Simulation summary

HNSr [Cmcm] / DFT (PBEsol) / m_e*: 0.30 m_e
Cu2La3Ni7 [C2/m], (100) face, 4.1 Å film / SevenNet-0 (machine-learned potential) / E_surf: 1.2 J m⁻²
PtSSe [P-3m1], nanosheet, 2 layers / rev-vdW-DF2 / ionization potential (IP): 6.0 eV
Ag2Ba2CaS4 [C2/m], (010) face, 4.0 Å film / hybrid DFT (HSE06) / mean nearest-neighbour distance: 2.611 Å / film thickness measured between the outermost atomic centers: 4.112 Å / smallest interatomic separation: 2.414 Å
BaCu4P2 [R-3m] / DFT (PBEsol) / bulk modulus B: 100 GPa
Lu4S4Te3 [C2/m] / DFT (LDA) (remark: doubtful: it includes the strain energy of another functional's geometry) / enthalpy of formation: -1.7 eV atom⁻¹
Co2Ni [I4/mmm] / MEAM (force field) (remark: without LO-TO splitting) / maximum zone-center phonon frequency (no LO-TO splitting): 280 cm^-1
Al2Cu3Zn [Imma], (001) face, 12.5 Å film / r²SCAN+rVV10 / electronic density of states near the Fermi level (within about 0.2 eV): 0.263 states/eV per atom
H4O4P2Zn [Pmma], F replacing O (F_{O}) (2-fold site), 1 in 16 / r²SCAN+D3(BJ) / substitutional energy: 2.4 eV
Ag2O4Sc [I41/a] / DFT (PBEsol) / electronic density of states near the Fermi level (within about 0.4 eV): 0.502 states/eV per atom
In2Ga3P3S3 [Pm], neutral Ga vacancy (next to 4 P), 33-atom cell / BEEF-vdW / theoretical widest gap in the density of states around E_F: 1.102 eV / theoretical energy gap between occupied and unoccupied states: 0.000 eV
Ti5In2Bi [I4/mmm], (100) surface, 8.4 Å film / DFT (r2SCAN) / E_vac − E_F: 4.1 eV
Ir4Li3NaSn4Ti4 [P-43m] / DFT (LDA) / hole effective mass m_h* harmonically averaged over directions: 0.869 m_e
rocksalt stannous selenide, Ti replacing Sn (Ti_{Sn}), 1 in 16 / DFT (r2SCAN) / unit-cell parameter a: 5.988 Å / doped-site bond distance d_avg, averaged over the 6 nearest neighbours: 2.792 Å / per-atom volume change ΔV/V_0: -1.713 %
BrCoTe [Cm], neutral Te vacancy defect (Vac_{Te}), 36-atom cell / r²SCAN+rVV10 (remark: doubtful) / mean outward relaxation of the nearest neighbours around the defect: 0.103 Å / max. displacement of host atoms: 0.165 Å
S2Se4Sn3 [C2/m], nanosheet, 1 layer / rev-vdW-DF2 / ionization potential (IP): 6.2 eV
As3PSi4Ta2V2 [I4mm] / SevenNet-0 (machine-learned potential) / S-wave velocity of the polycrystalline material: 2.322 km/s / Debye temperature from elastic constants: 314.8 K
YAlO3 (yttrium monoaluminate) [Pnma], C replacing O (C_{O}) (5-fold site), 1 in 24 / vdW-DF-cx / M_tot per cell: 2 μB / maximum atom-resolved spin moment: 0.722 μB
Ir3Pt [I4/mmm], Ni substituting for Pt, 1 in 8 / DFT (r2SCAN) / electronic density of states near the Fermi level (within about 0.4 eV): 1.069 states/eV per atom
cubic perovskite KO3U, Mo replacing U (Mo_{U}), 1 in 7 / DFT (PBEsol) (remark: doubtful) / maximum atom-resolved spin moment: 1.049 μB
α-niobium hemicarbide [Pnma], (010) face, 4.6 Å film / DFT (r2SCAN) / mean nearest-neighbour distance: 2.099 Å / film thickness measured between the outermost atomic centers: 3.060 Å / smallest interatomic separation: 2.053 Å
CaLaMg6 [P-6m2], Ag replacing Mg (Ag_{Mg}) (site 1 of 2), 1 in 36 / DFT (r2SCAN) (remark: doubtful: the cells may differ in a second way, such as a distortion that only some of them made, so their differences needn't come from the stated change) / substitutional energy: -0.5 eV
FeCoPt [I4mm], (100) surface, 4.0 Å film / hybrid DFT (HSE06) / theoretical VBM–CBM gap: 0.0 eV
Ga3Hf3NiRh2 [P-62m], (10-10) face, 6.1 Å film / hybrid DFT (HSE06) / theoretical VBM–CBM gap: 0.0 eV
La5Cu4Zn [P4/mmm] / DFT (r2SCAN) / electronic density of states near the Fermi level (within about 0.2 eV): 0.857 states/eV per atom
GePrTi [P4/nmm] / DFT (PBEsol) / electronic density of states near the Fermi level (within about 0.2 eV): 3.436 states/eV per atom / spin polarization around the Fermi energy: 70.23 % / maximum atom-resolved spin moment: 2.144 μB
Au8GeSb4SiSn2 [C2/m] / DFT (LDA) / electronic density of states near the Fermi level (within about 0.4 eV): 0.414 states/eV per atom
As5PSc6 [C2/m], (010) face, 17.1 Å film / r²SCAN+D3(BJ) / electronic density of states near the Fermi level (within about 0.2 eV): 0.164 states/eV per atom
O8Si2SnZn2 [C2/m], neutral antisite Zn on the Si sublattice (Zn_{Si}), 26-atom cell / DFT (r2SCAN) (remark: doubtful: the moment doesn't fit the electron count, so bands are partly filled on this k-mesh) / M_tot per cell: 1.5 μB / maximum atom-resolved spin moment: 0.265 μB
Au2CuPd5 [Pbam], neutral Pd vacancy defect (Vac_{Pd}) (site 3 of 3), 32-atom cell / r²SCAN+SOC / electronic density of states near the Fermi level (within about 0.4 eV): 1.007 states/eV per atom
MgCd2ZnO4 [P1], neutral Mg vacancy, 32-atom cell / DFT (r2SCAN) / mean outward relaxation of the nearest neighbours around the defect: 0.282 Å / max. displacement of host atoms: 0.359 Å
Mo2N4NbRu [P3m1], neutral Nb vacancy defect (Vac_{Nb}), 32-atom cell / hybrid DFT (HSE06) / electronic density of states near the Fermi level (within about 0.4 eV): 0.369 states/eV per atom